First-principles data

compound  case  functional  remark  result
hydrogen-passivated Si(100)-2×1 surface with one hydrogen atom on each dimer atom  etch step F2(g) → F (on a further Si and a further Si) + F (on the site's own Si), with the surface's Si-Si parted (the first reaction of F2 near the Si-Si dimer bond of (*Si)2(*SiH)SiH; biaxially strained by +2%), A$_{cell}$ = 1.23 nm²  r²SCAN+rVV10  this method missed its lab check on barriers; another bond may react more easily; no saddle was found  kinetic barrier from the starting point of the reaction pathway 0.00 eV
amorphous SiO2 with 4.1 OH per nm²  reaction O-H* + O-Ni(acac)* → (O)2Ni* + Hacac (later ligand exchange; following O-H* + Ni(acac)2 → O-Ni(acac)* + Hacac; the grafted Ni is bonded to one O, one OH and one Si of the surface), 1.45 nm² cell  RPBE//r²SCAN+rVV10  r2SCAN+rVV10 missed its lab check on barriers; a second program differs on some of this step's energies; a spin crossing wasn't calculated; a structure isn't fully relaxed; one patch of a glass that a learned potential made  E$_a$ 0.71 eV; energy barrier of the reverse surface reaction, from adsorbed products 0.04 eV
clean Ge(001)-(2×1) apart from the reaction site  reaction SiHCl2* → SiCl2* + H* (decomposition of an adsorbed fragment; the group's H moves to a surface Ge atom that is bonded to its site, and its Si atom bonds to a surface Ge atom that is bonded to its site) at neighbouring atoms of two dimers in one row (Ge-SiHCl2 and Ge-H), in-plane supercell area 2.56 nm²  r²SCAN+rVV10  this method missed its lab check on barriers; the reference surface relaxed to a lower form  E$_a$ 0.80 eV; E$_a$,rev 0.65 eV
NH$_2$/NH-terminated β-Si$_3$N$_4$(0001) (6.0 NH$_2$ nm⁻², 6.0 NH nm⁻²)  reaction N-H* + CoCp(CO)2 → N-Co(CO)2* + CpH (first ligand exchange), in-plane supercell area 1.50 nm²  HSE06-D3(BJ)//r²SCAN+rVV10 with a ωB97M-V cluster correction  r2SCAN+rVV10 missed its lab check on barriers  activation energy from the adsorbed state 2.59 eV; apparent barrier referenced to separated reactants 2.04 eV
H-terminated InP(001)-(2×2)  reaction Zn(CH3)2(g) + H* → ZnCH3* + CH4(g) (exchange with a surface group; the molecule's C atom bonds to the surface group's H atom, and the rest of the molecule stays on the surface) at a surface P atom, one H per dimer, 1.39 nm² cell  ωB97M-V//r²SCAN+rVV10  not checked against measurements  activation energy from the adsorbed state 1.28 eV; apparent barrier referenced to separated reactants 0.67 eV; energy barrier of the reverse surface reaction, from adsorbed products 1.93 eV; maximum uphill energy along the full pathway through desorption, from any state to any later one 1.28 eV
hydroxylated m-HfO$_2$($\bar{1}$11) slab carrying 2.3 terminal OH and 2.3 bridging OH groups per square nanometre  reaction OH* + N2H4 → NHNH2* + H2O (surface group's replacement), A$_{cell}$ = 1.31 nm²  rev-vdW-DF2//r²SCAN+rVV10  not checked against measurements; the barrier may be largely the molecule's release from another site  activation energy from the adsorbed state 0.87 eV; E(TS) − E(separated reactants) -0.76 eV; reverse energy barrier from the product state before desorption 0.10 eV; maximum rise in energy from any state to a later one on the full reaction and desorption profile 1.43 eV
clean GaAs(111)B(2×2) slab  reaction CBr4(g) → CBr3* + Br* (dissociative adsorption) at two atoms of one trimer (bare As and bare As), in-plane supercell area 1.66 nm²  rev-vdW-DF2//r²SCAN+rVV10  r2SCAN+rVV10 missed its lab check on barriers; a structure isn't fully relaxed; the path was followed in a higher electronic state  activation energy from the adsorbed state 1.21 eV; apparent barrier referenced to separated reactants 0.69 eV; E$_a$,rev 1.54 eV; maximum uphill energy along the reaction pathway, from any state to any later one 1.21 eV
bare amorphous Al2O3  etch step NF3(g) → 2 F (each on 1 Al) + NF (on 2 Al and 2 O), with the surface's Al-O formed, and Al-O parted (NF3 breaking its N-F bond), 1.11 nm² cell  rev-vdW-DF2//r²SCAN+rVV10  not checked against measurements; one patch of a glass that a learned potential made  activation energy from the adsorbed state 0.05 eV; ΔE‡ measured from the separated reactants -0.32 eV; E$_a$,rev 3.64 eV